[PBEsol] ZnIrF₆ (zinc iridium fluoride) (No. 163): net magnetic moment μ = 0.1 μB/atom
[rVV10] C8H24N6NiO4 (P-1): net magnetic moment μ = 0.0 μB/atom
[TM] americium oxybromide (AmOBr), atomically thin sheet: net magnetic moment μ = 2.0 μB/atom
[BEEF-vdW] CrTi₅MoN₇ (chromium titanium molybdenum nitride) (No. 160): net magnetic moment μ = 0.2 μB/atom
[HSE06] Ba₂MnB₂O₆ (No. 12), (010)-layered antiferromagnetic order: net magnetic moment μ = 0.0 μB/atom
[HSE12s] intermetallic YCrPd₆ (No. 123) (remark: not the ground state): net magnetic moment μ = 0.5 μB/atom
[r2SCAN] manganese aluminum boride MAB phase, under biaxial strain of +1.2% in the (001) plane: net magnetic moment μ = 0.2 μB/atom
[LAK] copper(II) molybdate (CuMoO₄) (No. 125): net magnetic moment μ = 0.2 μB/atom
[PBEsol+SOC] Mn₄HgO₅ (manganese mercury oxide) (No. 87), (001)-layered antiferromagnetic order: net magnetic moment μ = 0.0 μB/atom
[r2SCAN] chromium monoxide (CrO) (No. 131), lattice fixed to that of CuO: net magnetic moment μ = 1.7 μB/atom
[r2SCAN] intermetallic Ni₅Cu₇ (No. 65): net magnetic moment μ = 0.2 μB/atom
[TPSS] α-Sr2VO4 (I4/mmm): net magnetic moment μ = 0.1 μB/atom
[r2SCAN] Cu₃MnO₄ (copper manganese oxide) (No. 65): net magnetic moment μ = 0.1 μB/atom
[SCAN+rVV10] intermetallic RuPtCuAl₃ (No. 25): net magnetic moment μ = 0.3 μB/atom
[r2SCAN] intermetallic UGa₂ (No. 191) (remark: doubtful: the cell's symmetry or starting geometry may have kept it from a lower structure): net magnetic moment μ = 0.9 μB/atom [experimental value: saturation moment per atom = 0.903 μB (AlB2 type, magnetization)]
[PBEsol+SOC] Rb₃RhO₄ (rubidium rhodium oxide) (No. 139), uniaxial [100] strain of -3%: net magnetic moment μ = 0.2 μB/atom
[PBEsol] intermetallic NiAu₂ (No. 12), external pressure of 16 GPa: net magnetic moment μ = 0.1 μB/atom
[MVS] Sc₂Fe₂CSn₂ (No. 12), FM spin arrangement: net magnetic moment μ = 0.8 μB/atom
[HISS] strontium manganite (SrMnO₃) (No. 167) (remark: not the ground state; doubtful): net magnetic moment μ = 0.6 μB/atom
[r2SCAN] ZrCrAs (zirconium chromium arsenide) (No. 62), lattice fixed to that of ZrCrP: net magnetic moment μ = 0.0 μB/atom
[PBEsol] Sr₂CrF₆ (strontium chromium fluoride) (No. 64): net magnetic moment μ = 0.4 μB/atom
[r2SCAN] intermetallic CrNi₅Cu₂ (No. 139): net magnetic moment μ = 0.5 μB/atom
[HSE06] MnFe8Pd3 (Pmmm): net magnetic moment μ = 2.5 μB/atom
[HSE06] intermetallic NpPt₂ (No. 227): net magnetic moment μ = 1.3 μB/atom